Computed values

non-crystalline SiO₂ carrying 4.1 OH per nm² of surface, Mo atom (in Cl2MoO; bonded to O and 2 Cl, and to 2 O of the surface) of the adsorbed product of the step O-H* + O-MoOCl3* → (O)2MoOCl2* + HCl (earlier: MoOCl4 binds at O-H and loses Cl as HCl), adsorbed at a surface density of 0.69 × 10¹⁴ per cm²
functional: r²SCAN+rVV10
remark: one small patch, and a learned potential made the glass; the surface is metastable, as it has a lower form; the product may have lower forms
bond length d(Mo-O): 1.66 Å
length of the shortest molybdenum–chlorine bond: 2.30 Å
length of the longest molybdenum–chlorine bond: 2.37 Å
minimum Mo–O bond distance to the substrate: 1.86 Å
largest Mo(adsorbate)–O(surface) bond distance: 1.87 Å
height z (z = 0 at the top heavy atom of the adsorbate-free surface): 0.0 Å

amorphous InGaZnO4 (cooled at 3 K/ps), 96 O atoms, defect-free, quenched sample 1
functional: r2SCAN meta-GGA
remark: not checked against measurements; a learned potential made the glass
mean deviation of the initial-state 1s binding energy from the all-oxygen average for the 7 oxygen atoms bonded to 2 In, 1 Ga and 1 Zn: -0.08 eV
site-averaged O 1s binding energy shift ΔEB without final-state effects for the 6 atoms with a first coordination shell of 2 In and 1 Zn, relative to the overall O average: -0.38 eV
site-averaged O 1s binding energy shift ΔEB without final-state effects for the 3 atoms with a first coordination shell of 2 In and 2 Zn, relative to the overall O average: 0.09 eV
site-averaged O 1s binding energy shift ΔEB without final-state effects for the 5 atoms with a first coordination shell of 3 In and 1 Ga, relative to the overall O average: 0.24 eV
site-averaged O 1s binding energy shift ΔEB without final-state effects for the 3 atoms with a first coordination shell of 3 In and 1 Zn, relative to the overall O average: 0.12 eV
site-averaged O 1s binding energy shift ΔEB without final-state effects for the 6 atoms with a first coordination shell of 1 In and 2 Ga, relative to the overall O average: 0.08 eV

periclase (MgO), magnesium–oxygen divacancy, charge state 0
functional: r2SCAN meta-GGA
Bader charge on a single O atom at 3.7 Å from the defect centre: -1.67 e
Bader charge on a single Mg atom at 5.3 Å from the defect centre: 1.66 e

HfSiO₄ [I4₁/amd, #141], B at the Si position, charge 0, spin 1/2, about Cs symmetry, nucleus: Hf with 8 O at 2.06 to 2.30 Å, 2.3 Å from the atom with the most spin
functional: DD-PBE0 on HSE06 geometries
net spin within the atom's Voronoi cell: -0.006 electrons

(101̄5) symmetric tilt boundary about the [12̄10] axis in hexagonal close-packed Hf
functional: DFT (PBEsol)
remark: the same calculation in r2SCAN missed its lab check; may depend on the cell's size
σGB (grain boundary energy): 0.943 J m⁻²

gas-phase dissociative ionization e⁻ + SiCl3(Me-amd) → SiCl3 + Me-amd⁺ (rearranged) + 2 e⁻, Me-amd: N,N'-dimethylacetamidinato
functional: r²SCAN-D4//ωB97X-D3(BJ)
remark: not checked against measurements
thermochemical threshold at 0 K: 12.24 eV

bare Pt(111), one impact of a neutral 14.3 eV Xe atom, incident at 45° from the normal, on a line that passes 1.71 Å from Pt at the top and 0.47 Å from Pt at the top, slab at 0 K, at the moment of the greatest force on the projectile
functional: r²SCAN molecular dynamics
remark: one trajectory, not a mean
F_net on the projectile: 15.2 eV/Å
distance between the projectile and the nearest Pt atom: 2.10 Å
signed depth of the projectile from the uppermost host atom (positive downward): -1.69 Å
Ek(projectile): 6.36 eV

rutile TiO₂ supercell (8 formula units) with 1 Si substituting for Ti, film of Cm symmetry, (110) orientation, epitaxially clamped to MoO₂, axes of the rutile aristotype, a ≤ b convention
functional: DFT (PBEsol)
remark: not checked against measurements; for one orientation of the dopants; undoped rutile TiO2 comes out much too soft; includes local shifts around the defects
average polar shift of Ti in the a direction: 0.025 Å
average b-axis polar displacement of titanium atoms: 0.025 Å
average polar displacement of Ti along c: 0.008 Å